Computed values

According to DD-PBE0 on HSE06 geometries, N incorporated on the As sublattice neighboring a missing Ga atom in cubic gallium arsenide (charge -1, spin 1, about Cs symmetry, nucleus: As with 4 Ga at 2.45 to 2.47 Å, 4.06 Å from the atom with the most spin, mean of 2 alike) (remark: the isotropic part lacks core polarization) has an isotropic ⁷⁵As hyperfine coupling a of 5.98 MHz and an axial ⁷⁵As hyperfine coupling b (A∥ = a + 2b) of 7.99 MHz.